Task: estimate the transition-state theory on rev-vdW-DF2//r2SCAN+rVV10 result for the reaction O-H* + InMe3 → O-InMe2* + CH4 (first ligand exchange) on Si(111), with one OH on each top Si atom (1.15 nm² supercell) (remark: r2SCAN+rVV10 missed its lab check on barriers).
Answer: base-10 logarithm of the forward reaction rate constant (s⁻¹) from the adsorbed complex at 300 °C 8.2 and base-10 logarithm of the forward reaction rate constant (s⁻¹) from the adsorbed complex at 400 °C 8.8

Q: What does transition-state theory on rev-vdW-DF2//r2SCAN+rVV10 give for the reaction H2O → OH* + H* (dissociative adsorption) on bare InAs(110) (1.57 nm² cell) (remark: r2SCAN+rVV10 missed its lab check on barriers)?
A: The log10 of the surface reaction rate constant in s⁻¹, starting from the adsorbed state, at 300 °C is 1.3 and the log10 of the surface reaction rate constant in s⁻¹, starting from the adsorbed state, at 400 °C is 3.0.

Task: estimate the transition-state theory on rev-vdW-DF2//r2SCAN+rVV10 result for the reaction Si-O-H* + LaCp3 → Si-O-La(C5H5)2* + CpH (next cycle's ligand exchange; following O-H* + SiCl4 → O-SiCl3* + HCl and then O-SiCl3* + H2O → O-SiCl2(OH)* + HCl and then O-SiCl2(OH)* + H2O → O-SiCl(OH)2* + HCl and then O-SiCl(OH)2* + H2O → O-Si(OH)3* + HCl; the grafted Si is bonded to one O of the surface) on α-cristobalite SiO$_{2}$(101) at a hydroxyl coverage of 4.9 nm⁻² (one OH per silanol Si) (1.63 nm² supercell) (remark: r2SCAN+rVV10 missed its lab check on barriers; the products lie above the transition state).
Answer: base-10 logarithm of the forward reaction rate constant (s⁻¹) from the adsorbed complex at 100 °C 7.4, base-10 logarithm of the forward reaction rate constant (s⁻¹) from the adsorbed complex at 200 °C 8.6, base-10 logarithm of the forward reaction rate constant (s⁻¹) from the adsorbed complex at 300 °C 9.4 and base-10 logarithm of the forward reaction rate constant (s⁻¹) from the adsorbed complex at 400 °C 10.0

Q: What does transition-state theory on HSE06-D3(BJ)//r2SCAN+rVV10 give for the ligand transfer O* + NbCl5 → O-NbCl4* + Cl*, which hands Cl to a top Y atom (originally bonded to 5 O) on clean Y$_{2}$O$_{3}$(111) surface of the bixbyite phase (1.94 nm² surface cell) (remark: not checked against measurements; a higher saddle may lie on the way; the ligand ends on another atom)?
A: The log10 of the surface reaction rate constant in s⁻¹ at 150 °C, from the adsorbed state is -6.0, the log10 of the surface reaction rate constant in s⁻¹ at 250 °C, from the adsorbed state is -2.4 and the log10 of the surface reaction rate constant in s⁻¹ at 350 °C, from the adsorbed state is 0.0.

Q: What does transition-state theory on rev-vdW-DF2//r2SCAN+rVV10 give for the reaction AsH2C(CH3)3(g) → AsHC(CH3)3* + H* (dissociative adsorption) at the two atoms of one dimer (bare Ge and bare Ge) on otherwise Cl-covered Ge(001)-2×1 (2.56 nm² cell) (remark: r2SCAN+rVV10 missed its lab check on barriers)?
A: The log10 of the surface reaction rate constant in s⁻¹, starting from the adsorbed state, at 300 °C is 4.6, the log10 of the surface reaction rate constant in s⁻¹, starting from the adsorbed state, at 400 °C is 5.9 and the log10 of the surface reaction rate constant in s⁻¹, starting from the adsorbed state, at 500 °C is 6.8.

Task: estimate the transition-state theory on RPBE//r2SCAN+rVV10 result for the reaction O-SnI3* + H2O → O-SnI2(OH)* + HI (co-reactant's ligand exchange; following O-H* + SnI4 → O-SnI3* + HI; the grafted Sn is bonded to one O and one OH of the surface) on OH-covered bixbyite In$_{2}$O$_{3}$(111), bridging OH site density 3.4 per nm² (1.78 nm² surface cell) (remark: r2SCAN+rVV10 missed its lab check on barriers; a higher saddle may lie on the way; a lower path may exist; the barrier may be largely the molecule's release from another site).
Answer: log10 of the surface reaction rate constant in s⁻¹, starting from the adsorbed state, at 400 °C 4.0

Q: What does transition-state theory on r2SCAN+rVV10 give for the etch step (*N)2(*NH)SiCl + HF(g) + H2O(g) → (*N)2SiClF + *NH2 + H2O(g) (HF breaking the Si-N back bond (to *NH), with H2O as the proton's relay) on β-Si$_{3}$N$_{4}$(0001) with Cl and NH coverages of 6.0 and 6.0 nm⁻² (1.50 nm² surface cell) (remark: this method missed its lab check on barriers; a lower path may exist; the path runs on past a lower adduct)?
A: The log10 k (k in s⁻¹, reaction from the adsorbed state, 25 °C) is -26.3, the log10 k (k in s⁻¹, reaction from the adsorbed state, 250 °C) is -11.2 and the log10 k (k in s⁻¹, reaction from the adsorbed state, 600 °C) is -3.3.

Q: What does transition-state theory on r2SCAN+rVV10 give for the reaction W(NtBu)2(NMe2)2 → W(NtBu)2(NMe2)* + NMe2* (dissociative adsorption) on bare TiN(100) surface (1.16 nm² surface cell) (remark: this method missed its lab check on barriers; a lower path may exist; crowded by its periodic images)?
A: The log10 of the surface reaction rate constant in s⁻¹, starting from the adsorbed state, at 100 °C is -0.4, the log10 of the surface reaction rate constant in s⁻¹, starting from the adsorbed state, at 200 °C is 2.6, the log10 of the surface reaction rate constant in s⁻¹, starting from the adsorbed state, at 300 °C is 4.5 and the log10 of the surface reaction rate constant in s⁻¹, starting from the adsorbed state, at 400 °C is 5.9.

Q: What does transition-state theory on HSE06-D3(BJ)//r2SCAN+rVV10 give for the reaction C2H5* → H* + C2H4(g) (β-hydride elimination; the group's β H atom goes to a surface Sb atom that is bonded to its site) at two bonded surface atoms (Al-C2H5 and bare Sb) on otherwise adsorbate-free AlSb(110) surface (1.61 nm² surface cell) (remark: not checked against measurements; the products lie above the transition state)?
A: The log₁₀ of the first-order rate constant for barrier crossing at 400 °C, in s⁻¹ is 0.2, the log₁₀ of the first-order rate constant for barrier crossing at 550 °C, in s⁻¹ is 2.5 and the log₁₀ of the first-order rate constant for barrier crossing at 700 °C, in s⁻¹ is 4.1.

Task: estimate the transition-state theory on HSE06-D3(BJ)//r2SCAN+rVV10 result for the reaction OH* + MeOH → OMe* + H2O (surface group's replacement) on hydroxylated anatase TiO2(001), with 4.7 terminal OH per nm² (1.28 nm² cell) (remark: not checked against measurements).
Answer: log10 of the surface reaction rate constant in s⁻¹, starting from the adsorbed state, at 300 °C 8.1 and log10 of the surface reaction rate constant in s⁻¹, starting from the adsorbed state, at 400 °C 8.8

Task: estimate the transition-state theory on HSE06-D3(BJ)//r2SCAN+rVV10 result for the reaction O-ZnMe* + H2O → O-Zn(OH)* + CH4 (co-reactant's ligand exchange; following O-H* + ZnMe2 → O-ZnMe* + CH4; the grafted Zn is bonded to one O and one OH of the surface) on hydroxylated wurtzite ZnO(0001), with 5.6 bridging OH per nm² (1.08 nm² cell) (remark: r2SCAN+rVV10 missed its lab check on barriers; a lower path may exist; the barrier may be largely the molecule's release from another site; the polar slab has an unscreened field).
Answer: log10 of the surface reaction rate constant in s⁻¹, starting from the adsorbed state, at 400 °C 3.3

Q: What does transition-state theory on HSE06-D3(BJ)//r2SCAN+rVV10 with a ωB97M-V cluster correction give for the etch step (*Ge)(*Si)Ge(OH)2 + H2O(g) + H2O(g) → (*Si)Ge(OH)3 + *GeH + H2O(g) (H2O breaking the Ge-Ge back bond, with a second H2O as the proton's relay; once the site has reacted with 1 H2O) on Si0.5Ge0.5(100)-(2×1), with one H on each dimer atom (at the Ge that starts bonded to O at 1.79, O at 1.80, Si at 2.40 and Ge at 2.44 Å, whose 2.44 Å bond breaks, 1.22 nm² cell) (remark: r2SCAN+rVV10 missed its lab check on barriers; one random arrangement of the alloy)?
A: The log10 k (k in s⁻¹, reaction from the adsorbed state, 25 °C) is -26.4, the log10 k (k in s⁻¹, reaction from the adsorbed state, 250 °C) is -10.2 and the log10 k (k in s⁻¹, reaction from the adsorbed state, 600 °C) is -1.5.

Q: What does transition-state theory on RPBE//r2SCAN+rVV10 give for the reaction Bi (second layer) + Si (top layer) → Bi (top layer) + Si (second layer) (direct exchange between the top two layers; the two bonded atoms swap places directly, with no adatom or vacancy to help) on adsorbate-free Si(001)-(2×1) strained biaxially by +1.5% in the surface plane (2.44 nm² surface cell) (remark: not checked against measurements; a bare dimer is flat rather than buckled in some state; on this stretched face a flat dimer may be lower)?
A: The common logarithm of the rate constant in s⁻¹ for going from an intermediate over the barrier at 400 °C is 7.5, the common logarithm of the rate constant in s⁻¹ for going from an intermediate over the barrier at 600 °C is 8.7, the common logarithm of the rate constant in s⁻¹ for going from an intermediate over the barrier at 800 °C is 9.5 and the common logarithm of the rate constant in s⁻¹ for going from an intermediate over the barrier at 1000 °C is 10.1.

Task: estimate the transition-state theory on ωB97M-V//r2SCAN+rVV10 result for the reaction CH3* + H* → CH4(g) (recombinative desorption) at two bonded surface atoms (Ga-CH3 and N-H) on otherwise adsorbate-free GaAs(110) surface (1.35 nm² surface cell) (remark: r2SCAN+rVV10 missed its lab check on barriers).
Answer: log₁₀ of the first-order rate constant for barrier crossing at 400 °C, in s⁻¹ -2.8, log₁₀ of the first-order rate constant for barrier crossing at 550 °C, in s⁻¹ 0.1 and log₁₀ of the first-order rate constant for barrier crossing at 700 °C, in s⁻¹ 2.1

Task: estimate the transition-state theory on RPBE//r2SCAN+rVV10 result for the reaction CH3* + H* → CH4(g) (recombinative desorption) at the two atoms of one dimer (Ga-CH3 and As-H) on GaAs(001)-c(4×4)α, otherwise clean (central dimer of the block, 1.28 nm² surface cell) (remark: r2SCAN+rVV10 missed its lab check on barriers; the surface rearranged as it relaxed).
Answer: log₁₀ of the first-order rate constant for barrier crossing at 400 °C, in s⁻¹ 2.7, log₁₀ of the first-order rate constant for barrier crossing at 550 °C, in s⁻¹ 4.6 and log₁₀ of the first-order rate constant for barrier crossing at 700 °C, in s⁻¹ 6.0

Q: What does transition-state theory on rev-vdW-DF2//r2SCAN+rVV10 give for the reaction Te (adatom) + Si (top layer) → Te (top layer) + Si (adatom) (an adatom's exchange into the top layer) on clean Si$_{0.75}$Ge$_{0.25}$(001)-(2×1), coherently strained to the Si lattice constant (−1.0%) (2.36 nm² surface cell) (remark: not checked against measurements; a bare dimer is flat rather than buckled in some state; one random arrangement of the alloy; this method's largest rise lies between other states)?
A: The common logarithm of the rate constant in s⁻¹ for going from an intermediate over the barrier at 400 °C is 0.5, the common logarithm of the rate constant in s⁻¹ for going from an intermediate over the barrier at 600 °C is 3.3, the common logarithm of the rate constant in s⁻¹ for going from an intermediate over the barrier at 800 °C is 5.2 and the common logarithm of the rate constant in s⁻¹ for going from an intermediate over the barrier at 1000 °C is 6.4.